Simulation summary

| Compound | Symmetry | Method | Result |
|---|---|---|---|
| CsCoF4 | P4/mmm | r²SCAN+rVV10 | calculated band gap 1.3 eV |
| Mn5Ge3B | P63/mcm | r2SCAN | density 7.49 g/cm³; energy above competing phases 60 meV/atom; cohesive energy 3.96 eV/atom; states at Fermi level 0.34 per eV per atom |